Simulation summary

We ran GGA-PBEsol on the Σ17 (530)[001] symmetric tilt grain boundary in β-Sn (remark: the same calculation in r2SCAN missed its lab check; may depend on the cell's size; the boundary is a wide layer) and found that its grain boundary formation energy is 0.243 J/m².
We ran r2SCAN+rVV10 on the etch step (*NH)2(*O)SiF + HF(g) → (*NH)(*O)SiF2 + *NH2 (HF breaking the Si-N back bond) on amorphous Si2N2O surface bearing 1.7 NH2 groups, 3.4 OH groups and 3.4 NH groups per square nanometer (starting coordination of the Si site: 1 F at 1.59 Å + 1 O at 1.64 Å + 2 N at 1.69, 1.71 Å, scissile bond 1.71 Å, A_cell = 1.18 nm²) (remark: one patch of a glass that a learned potential made; one site of one small amorphous model; the surface is metastable, as it has a lower form) and found that its vacuum-aligned HOMO level of the starting slab is -5.53 eV, its E_LUMO − E_vac of the slab before reaction is -1.09 eV, its change in outward dipole moment per cell from the initial surface to the transition state is -0.43 e Å and its transition-state Hirshfeld charge of the reacting nitrogen atom is -0.23 e.
When the reaction Si-C + H2 → Si-H + H-C of one molecule with one Si-C bond in amorphous organosilicate dielectric (SiCOH) with a CH2 bridge fraction of 0.25 (model composition Si32C16O48H32) (attack at the Si of one SiO2C2 unit, 1.87 Å bond picked for low final-state energy, leaving C attached to 2 H and 2 Si at 107°, 111° and 116° to this bond) is calculated with r2SCAN+rVV10 (remark: this method missed its lab check on reaction energies; the glass is a bond-switching model), the ΔG_r (T = 25 °C, p_i = 1 bar for every gas) is 0.42 eV, the ΔG_r (T = 400 °C, p_i = 1 bar for every gas) is 0.89 eV and the ΔG_r (T = 900 °C, p_i = 1 bar for every gas) is 1.52 eV.
We ran B3LYP-D4/C-PCM on the fifth intermediate in the aqueous cleavage of the Ge-O bond of Ge(OH)2F-OSiH3 (a cluster model of SiGe's oxide) by HF with H3O⁺ (3 further explicit waters, etchant at 1 mol/L, its parts already together, associative path; at this point: adduct) and found that its Ge–O_LG distance (LG: leaving group) is 1.954 angstrom.
We ran r²SCAN on monoclinic (P21/c) ZrO2 with Al on 12.5% of the cation sites and compensating vacancies on 3.12% of the O sites, with the dopants filling adjacent cation planes in turn, normal to the polar phase's a axis (stress-free, Zr28Al4O62 cell) and found that its direction-averaged clamped-strain static permittivity is 19.3, its lowest principal static dielectric constant at constant strain is 16.0, its intermediate principal value of the clamped static dielectric tensor is 20.2 and its maximum principal value of the clamped static dielectric tensor (constant strain) is 21.7.
We ran B2GP-PLYP-D3(BJ)//ωB97X-D3(BJ) on the gas-phase dissociation AcOEt → CH3C(O)OCH2 + CH3 (parent molecule: ethyl acetate) (remark: not checked against measurements; a structure keeps a stray imaginary mode) and found that its bond dissociation energy at 0 K is 3.69 eV.
We ran r2SCAN+rVV10 on the reaction O-H* + Mo(NtBu)2(NMe2)2 → O-Mo(NtBu)2(NMe2)* + HNMe2 (Mo(NtBu)2(NMe2)2 = bis(tert-butylimido)bis(dimethylamido)molybdenum) at a full inhibitor layer of bis(dimethylamino)dimethylsilane (bound by SiMe2(NMe2)2 + H* → SiC4H12N* + C2H7N; 1.8 per nm²), less one molecule per cell, on amorphous Al2O3 surface with an OH density of 7.2 nm⁻² (supercell area of 1.11 nm²) (remark: not checked against measurements; one patch of a glass that a learned potential made; the slab has a lower form) and found that its reaction energy from the separated reactants to the adsorbed products is -1.59 eV and its ΔE_r for non-interacting reactants going to non-interacting products is -1.41 eV.
We ran harmonic transition-state theory on RPBE//rev-vdW-DF2 on the surface reaction CH3C(CH2)(CH3)NH2_ads → CH3C(CH)(CH3)NH2_ads + H_ads on single-crystal Rh(111) and found that its 200 °C forward rate constant, log10(k/s⁻¹) is 8.9, its 300 °C forward rate constant, log10(k/s⁻¹) is 9.6, its 400 °C forward rate constant, log10(k/s⁻¹) is 10.1 and its log₁₀(k_−1/s⁻¹), reverse step, per site with θ = 1 for each reacting adsorbate, T = 300 °C is 7.5.
When an O atom (in a molecule with no bond to the surface; bonded to C; accepting 2 H bonds from O) of intact adsorbed MeCHO on OH-terminated amorphous SiO2 (4.1 OH nm⁻²) (adsorption density 0.69 nm⁻²) is calculated with r2SCAN on r2SCAN+rVV10 geometries (remark: one small patch, and a learned potential made the glass; the surface is metastable, as it has a lower form; at best metastable, as a reacted form is lower; less sure, as electrons probably drifted into a level that the hole pulls down), the Bader charge on O in the core-hole state, including the charge of the hole is -0.67 e and the adsorbate's uptake of Bader electrons in response to core ionisation (overstates the charge transfer) is 0.13.
When the gas-phase reaction Ti(OMe)4(NH2Me) → Ti(OMe)4 + MeNH2 is calculated with a collision-limit estimate on ωB97M(2)//PBE0-D3(BJ) (remark: not checked against measurements), the common logarithm of an upper bound on the high-pressure-limit rate constant in s⁻¹ at 200 °C is 12.3.
We ran RPBE ΔSCF on r2SCAN+rVV10 geometries on a Cl atom (in Cl3W; bonded to W, and to 2 Mo of the surface; Cl-W 2.44 Å, Cl-surface Mo 2.60 to 2.65 Å) of the adsorbed product of the step WCl4* → WCl3* + Cl* (earlier: WCl5 dissociates at its bond to Cl) on bare Mo(110) surface (adsorption density 0.89 nm⁻²) (remark: its lab check passed, but had no case like this; the product may have lower forms) and found that its Cl 2p3/2 core-level binding energy relative to E_F (calibrated against one experimental peak) is 199.72 eV.
We ran optB88-vdW//r2SCAN+rVV10 on the reaction Ru(dmbd)(CO)3 → Ru(dmbd)(CO)2* + CO* (Ru(dmbd)(CO)3 = tricarbonyl(2,3-dimethylbutadiene)ruthenium) at a full inhibitor layer of bis(dimethylamino)dimethylsilane (bound by SiMe2(NMe2)2 → SiC6H17N2* + ½ H2; 1.9 per nm²) on pristine Ru(0001) (supercell area of 1.57 nm²) (remark: not checked against measurements; the inhibitors move aside, over an unknown barrier) and found that its reaction energy from the separated reactants to the adsorbed products is -1.74 eV.
When the second transition state in the aqueous cleavage of the Si-Cl bond of Si(SiH3)3-Cl (a cluster model of silicon after a halogen's etch) by water (helped by HF) (3 further explicit waters, etchant at 1 mol/L, associative path; at this point: Si-Cl breaks and H transfer) is calculated with ωB97M-V/SMD//B3LYP-D4, the Wiberg index of the scissile Si–Cl bond to the leaving group is 0.21, the intrinsic atomic orbital partial charge on the central silicon atom is 0.37 e and the leaving Cl atom charge (IAO) is -0.66 e.
We ran rev-vdW-DF2//r2SCAN+rVV10 on the reaction [C6H4N3]* + Hf(NMe2)4 → NMe2* + [C6H4N3]Hf(NMe2)3 (Hf(NMe2)4 = tetrakis(dimethylamido)hafnium) at a full inhibitor layer of benzotriazole (bound by benzotriazole + NH2* → C6H4N3* + NH3; 3.4 per nm²), less one molecule per cell, on amorphous Si3N4 with 4.3 NH2 and 4.3 NH per nm² (1.16 nm² cell) (remark: not checked against measurements; its edge-sharing tetrahedra may be unusually reactive; one patch of a glass that a learned potential made; the slab has a lower form) and found that its reaction energy from the separated reactants to the adsorbed products is -1.42 eV and its ΔE_r for non-interacting reactants going to non-interacting products is -0.70 eV.
When an O atom (bonded to 2 In, 1 Ga and 1 Zn at 1.85 to 2.37 Å) in amorphous In-Ga-Zn oxide (In:Ga:Zn = 3:1:2) (defect-free, quenched sample 5) is calculated with HSE06 on r2SCAN geometries (remark: such values missed their lab check; a learned potential made the glass), the ¹⁷O quadrupolar coupling constant C_Q is -3.55 MHz.
We ran r²SCAN on S on O's site in bixbyite In2O3 (Ia-3) (net spin 1 μB at charge +1 and 0 μB at charge 0) (remark: one charge is never the lowest (negative U); such barriers missed their lab check, and real ones can be far lower) and found that its ΔE_b for electron capture, q = +1 (classical, from potential energy curves along the configuration coordinate) is 0.01 eV.